DFT results

Crystal, Case, Functional, Remark, Result
initially clean amorphous InGaZnO4 with 15.5 adsorbed H atoms per nm², "removal of one surface atom as H2O(g), 1.16 nm² surface cell", r2SCAN+rVV10, "not checked against measurements; a rebuilt layer, which a real surface needn't reach; an upper bound; electrons probably enter the slab's conduction band, so it's sensitive to the cell and method; one patch of a glass that a learned potential made", "removal energy (at the easiest site found, with any ligands taken from the surface) 1.26 eV"
the gas-phase dissociative ionization e⁻ + AlCl2(OtBu) → AlCl(OtBu)⁺ (rearranged) + Cl + 2 e⁻, -, r2SCAN-D4//ωB97X-D3(BJ), not checked against measurements, thermochemical threshold energy at 0 K 11.95 eV
"hydroxylated monoclinic HfO2(001), with 7.6 bridging OH per nm²", "band of the symmetric C-H stretch of CH3 bonded to Si (3 modes per cell) at the reacting site after the step O-H* + SiMe3(NMe2) → O-SiMe3* + HNMe2, 1.1 nm² cell", rev-vdW-DF2, not checked against measurements; the product may have lower forms, "infrared intensity (per cell, field normal to the surface) 1.6 km/mol"
ZrO2 with the antipolar Pbca structure, "coherent with the (111) plane of the polar phase at +2% biaxial strain, in its own most stable orientation", DFT-LDA, not checked against measurements, shortest edge of the pseudocubic cell 5.040 Å; middle edge of the pseudocubic cell 5.067 Å; longest edge of the pseudocubic cell 5.253 Å
gas-phase ion-pair formation e⁻ + MoCp2(OH)2 → MoCp2(OH)⁺ + OH⁻ + e⁻, -, PBE0-D3(BJ)//ωB97X-D3(BJ), not checked against measurements, thermochemical threshold energy at 0 K 6.90 eV
amorphous In-Ga-Zn-O (In:Ga:Zn = 1:1:4), "Zn atom (neighbours O at 1.88, 1.97, 2.03 and 2.17 Å; H at 1.83 Å; nearest metal Zn at 2.84 Å; 1.83 Å from the defect) at interstitial H (charge 0; as H on metal; nearest metals Zn at 1.8 Å, Zn at 2.1 Å, Ga at 2.4 Å, Zn at 2.4 Å and Zn at 2.9 Å)", HSE06 on r2SCAN geometries, a learned potential made the glass; this form is never the stable one in HSE06, net s spin on the atom (in its PAW sphere) -0.007 electrons; net p spin on the atom (in its PAW sphere) 0.004 electrons; net d spin on the atom (in its PAW sphere) 0.051 electrons
"tantalum cluster containing 4 atoms, supported on iridium(111)", before reaction with the surface, DFT (PBEsol), the same calculation in r2SCAN+rVV10 missed its lab check; rests on an intact structure that is metastable against reacting with the surface, energy of the heaped or upright form less the flat-lying form 1.24 eV
O in place of one Si atom 5.1 Å below the Si/Ti-terminated Ti5Si3(0001) surface, O relaxes off the site, RPBE on rescaled rev-vdW-DF2 geometries, the same calculation in rev-vdW-DF2 missed its lab check on pure metals, "substitution energy (O taken from gaseous H2O minus H2, Si returned to solid Si) 1.78 eV"
product complex of the vapor-phase ligand redistribution SiF4 + Al(CH3)3 → SiF3CH3 + Al(CH3)2F, spin singlet, ωB97X-D3(BJ), -, Al-F distance (bond that the reaction forms) 1.69 Å; Al-F Mayer bond order (bond that the reaction forms) 0.93
Cu2O(100) with 5.6 bridging OH/nm² (model of native copper oxide), "reaction [C2H3O2]* + Ru(tmm)(CO)3 → [C2H3O2]Ru(tmm)(CO)2* + CO (Ru(tmm)(CO)3 = tricarbonyl(trimethylenemethane)ruthenium) at a full inhibitor layer of acetic acid (bound by AcOH + OH* → C2H3O2* + H2O; 5.6 per nm²), surface cell area 1.43 nm², p = 10 Pa", transition-state theory on rev-vdW-DF2//r2SCAN+rVV10, not checked against measurements; an unconfirmed saddle; with estimated vibrations, Arrhenius activation energy of the reaction from the adsorbed state (250 °C) 1.93 eV; log10 of the rate constant of the reaction from the adsorbed state in s⁻¹ (250 °C) -6.2; log10 of the reverse rate constant in s⁻¹ (250 °C) 6.8; log10 of the reaction probability per collision (250 °C) -21.3
bare Pnma-NiSi(010) (shortest cell edge along b), "surface Ni atom (bonded to 4 Si, and to Cl of the adsorbate; 0.2 Å above the adsorbate-free surface's top heavy atom; one of 2 alike) beside intact adsorbed SiMeCl3, 0.89 nm⁻² coverage", r2SCAN on r2SCAN+rVV10 geometries, "the thin slab distorts; the surface is metastable, as it has a lower form; at best metastable, as a reacted form is lower", "Bader charge of Ni (ground state) -0.31 e; Bader charge of Ni (with the core hole, counting its charge) 0.05 e; range of the initial-state Ni 2p3/2 shifts over the like atoms (highest less lowest) 0.06 eV"
WF2⁻ + H dissociation channel of electron attachment to an isolated WHF2 molecule, -, ωB97M-V//ωB97X-D3(BJ), not checked against measurements; a ground state's spin is unsure, thermochemical threshold energy at 0 K 1.46 eV